| crystal | space group | system | method | density of states N(E) averaged over approximately E_F ± 0.2 eV [states/eV per atom] |
|---|---|---|---|---|
| Ca₂Ni₂Ga₃(001) slab | C2/m, No. 12 | 12.3 Å film | DFT (PBEsol) | 0.486 |